formula; method; Mo-H bond length in the transition state (breaking bond) [Å]; imaginary frequency of the transition state (magnitude, rigid slab) [cm⁻¹]; net QTAIM charge on the adsorbate in the transition state [e]; ZPE correction to the forward barrier [eV]
the reaction MoH2(Cp)* → MoH(Cp)* + H* on Mo/N-terminated β-Mo2N(001); rev-vdW-DF2; 3.20; 387; -0.56; -0.07
reaction MoHCp(CO)2* → MoCp(CO)2* + H* on Mo(110); rev-vdW-DF2; 2.29; 478; -2.07; -0.04
the reaction MoH2Cp2* → MoHCp2* + H* on Si-terminated hexagonal MoSi2(10-11); rev-vdW-DF2; 2.25; 95; 0.07; -0.03